First-principles data

1. threefold-coordinated Si atom bonded to two Si and one O, close to the interface of Hf$_{0.5}$Zr$_{0.5}$O$_2$/SiO$_2$ on Si(001), 0.5 Å into the Si from interface 4, the lower (001) face of Si against SiO2, total charge 0, reaction: Si• + H2 → Si-H + H: DFT-r2SCAN (remark: one path at one site in one model; the same calculation in HSE06 missed its lab check) ΔE of reaction, isolated reactants to isolated products 1.02 eV
2. •Si≡Si_3 centre near the interface of Si(001)/SiO$_2$/HfO$_2$, 0.6 Å into the Si from interface 4, the lower (001) face of Si against SiO2, total charge 0, reaction: Si• + H2 → Si-H + H: DFT-r2SCAN (remark: one path at one site in one model; an end point may not be fully relaxed; the same calculation in HSE06 missed its lab check) ΔE of reaction, isolated reactants to isolated products 1.35 eV
3. •Ga≡N3 defect near the Al$_2$O$_3$/Al$_{0.25}$Ga$_{0.75}$N(0001) interface, 0.9 Å into the Al0.25Ga0.75N from interface 1, the Ga face, (0001), of Al0.25Ga0.75N against Al2O3, total charge 0, reaction: Ga• + HF → Ga-F + H: LC-ωPBE (remark: one path at one site in one model; not checked against measurements) ΔE of reaction, isolated reactants to isolated products 0.23 eV
4. a Ge dangling bond (backed by three Ge) near the interface of GeO2 on Ge(110), 0.9 Å into the Ge from interface 1, total charge 0, reaction: Ge• + H2 → Ge-H + H: HISS (remark: one path at one site in one model; may include a change elsewhere in the stack; not checked against measurements) ΔE of reaction, isolated reactants to isolated products 1.33 eV
5. silicon dangling bond with O_2Ge back-bonds near the interface of a SiO$_2$ layer on Ge(001), 1.1 Å into the amorphous SiO2 from interface 2, total charge 0, reaction: Si• + HF → Si-F + H: DFT-r2SCAN (remark: one path at one site in one model; not checked against measurements) ΔE of reaction, isolated reactants to isolated products -0.56 eV
6. a Si dangling bond (backed by three C) near the interface of SiO2 on the polar faces of 4H-SiC, 0.8 Å into the 4H-SiC from interface 1, the Si face, (0001), of 4H-SiC against SiO2, total charge 0, reaction: Si• + H2 → Si-H + H: RPBE (remark: one path at one site in one model; the same calculation in HSE06 missed its lab check) ΔE of reaction, isolated reactants to isolated products 1.21 eV